DFT results

Eu1 Ho2 S4 [Pnma], Eu-151 Mossbauer data by DFT (r2SCAN) -> isomer shift against EuF3 (Eu) -12.6 mm/s, quadrupole coupling (Eu) -2.33 mm/s, field gradient Vzz (Eu) -1.85 ×10²¹ V/m², field gradient's asymmetry (Eu) 0.33
KEuPSe4 [P21/m], 151Eu Mössbauer spectrum by r²SCAN+rVV10 -> isomer shift against EuF3 (Eu) -12.2 mm/s, quadrupole coupling (Eu) -9.12 mm/s, field gradient Vzz (Eu) -7.25 ×10²¹ V/m², field gradient's asymmetry (Eu) 0.62
As2 Eu1 In2 [P63/mmc], Eu-151 Mossbauer data by r²SCAN+rVV10 -> isomer shift against EuF3 (Eu) -11.0 mm/s, quadrupole coupling (Eu) 3.63 mm/s, field gradient Vzz (Eu) 2.89 ×10²¹ V/m², field gradient's asymmetry (Eu) 0.00
EuNi9Si2 [I41/amd], 151Eu Mössbauer spectrum by DFT (r2SCAN) -> isomer shift against EuF3 (Eu) -3.4 mm/s, quadrupole coupling (Eu) 2.49 mm/s, field gradient Vzz (Eu) 1.98 ×10²¹ V/m², field gradient's asymmetry (Eu) 0.00
CsCl-type EuTe, Eu-151 Mossbauer data by r²SCAN+rVV10 -> isomer shift against EuF3 (Eu) -12.1 mm/s, quadrupole coupling (Eu) 0.00 mm/s
Cs2EuF5 [C2/m], 151Eu Mössbauer spectrum by DFT (r2SCAN) -> isomer shift against EuF3 (Eu) 2.2 mm/s
Eu3US6 [R-3], 151Eu Mössbauer spectrum by r²SCAN+rVV10 -> isomer shift against EuF3 (Eu) -7.4 mm/s, quadrupole coupling (Eu) -8.91 mm/s, field gradient Vzz (Eu) -7.09 ×10²¹ V/m², field gradient's asymmetry (Eu) 0.06
Eu1 Ge4 In2 Ir4 [I-42m], Eu-151 Mossbauer data by DFT (r2SCAN) -> isomer shift against EuF3 (Eu) -10.6 mm/s, quadrupole coupling (Eu) 6.45 mm/s, field gradient Vzz (Eu) 5.13 ×10²¹ V/m², field gradient's asymmetry (Eu) 0.00
Au1 Eu1 P1 [P63/mmc], Eu-151 Mossbauer data by DFT (r2SCAN) -> isomer shift against EuF3 (Eu) -10.7 mm/s, quadrupole coupling (Eu) -2.24 mm/s, field gradient Vzz (Eu) -1.78 ×10²¹ V/m², field gradient's asymmetry (Eu) 0.00
Eu3MnAlS7 [P63], 151Eu Mössbauer spectrum by DFT (r2SCAN) -> isomer shift against EuF3 (Eu) -6.3 mm/s
Be1 Eu1 H4 [Pnma], Eu-151 Mossbauer data by DFT (r2SCAN) -> isomer shift against EuF3 (Eu) -12.1 mm/s, quadrupole coupling (Eu) -4.94 mm/s, field gradient Vzz (Eu) -3.93 ×10²¹ V/m², field gradient's asymmetry (Eu) 0.60
Cu2 Eu1 Si2 [I4/mmm], Eu-151 Mossbauer data by DFT (r2SCAN) -> isomer shift against EuF3 (Eu) -7.0 mm/s, quadrupole coupling (Eu) 3.27 mm/s, field gradient Vzz (Eu) 2.60 ×10²¹ V/m², field gradient's asymmetry (Eu) 0.07
Ca1 Eu2 O6 Ta1 [P21/c], Eu-151 Mossbauer data by DFT (r2SCAN) -> isomer shift against EuF3 (Eu) -5.9 mm/s
Eu2AlTiO6 [P21/c], 151Eu Mössbauer spectrum by DFT (r2SCAN) -> isomer shift against EuF3 (Eu) -6.4 mm/s
NaEuS2 [R-3m], 151Eu Mössbauer spectrum by DFT (r2SCAN) -> isomer shift against EuF3 (Eu) -2.0 mm/s
KEu(SO4)2·H2O [P21/c], Eu-151 Mossbauer data by DFT (r2SCAN) -> isomer shift against EuF3 (Eu) 0.4 mm/s
C45H27EuO6 [P1], Eu-151 Mossbauer data by r²SCAN+rVV10 -> isomer shift against EuF3 (Eu) -2.8 mm/s
Al2 Cl8 Eu1 [P2/c], Eu-151 Mossbauer data by r²SCAN+rVV10 -> isomer shift against EuF3 (Eu) -14.9 mm/s, quadrupole coupling (Eu) -2.95 mm/s, field gradient Vzz (Eu) -2.34 ×10²¹ V/m², field gradient's asymmetry (Eu) 0.62
Eu1 O4 Ta1 [C2/c], Eu-151 Mossbauer data by DFT (r2SCAN) -> isomer shift against EuF3 (Eu) 1.6 mm/s
Eu1 O9 Si3 Zr1 [P-6c2], Eu-151 Mossbauer data by DFT (r2SCAN) -> isomer shift against EuF3 (Eu) -15.2 mm/s, quadrupole coupling (Eu) 18.28 mm/s, field gradient Vzz (Eu) 14.5 ×10²¹ V/m², field gradient's asymmetry (Eu) 0.00
B2 Eu1 H6 [C2/m], Eu-151 Mossbauer data by DFT (r2SCAN) -> isomer shift against EuF3 (Eu) -14.5 mm/s, quadrupole coupling (Eu) 9.68 mm/s, field gradient Vzz (Eu) 7.70 ×10²¹ V/m², field gradient's asymmetry (Eu) 0.11
Cu1 Eu1 S3 Tm1 [Cmcm], Eu-151 Mossbauer data by DFT (r2SCAN) -> isomer shift against EuF3 (Eu) -12.8 mm/s, quadrupole coupling (Eu) -6.54 mm/s, field gradient Vzz (Eu) -5.20 ×10²¹ V/m², field gradient's asymmetry (Eu) 0.96
EuTi(BO3)2 [R-3], 151Eu Mössbauer spectrum by DFT (r2SCAN) -> isomer shift against EuF3 (Eu) -10.6 mm/s, quadrupole coupling (Eu) -5.74 mm/s, field gradient Vzz (Eu) -4.56 ×10²¹ V/m², field gradient's asymmetry (Eu) 0.00
Bi2 Eu1 Mg2 [P-3m1], Eu-151 Mossbauer data by r²SCAN+rVV10 -> isomer shift against EuF3 (Eu) -12.4 mm/s, quadrupole coupling (Eu) -0.68 mm/s, field gradient Vzz (Eu) -0.54 ×10²¹ V/m², field gradient's asymmetry (Eu) 0.00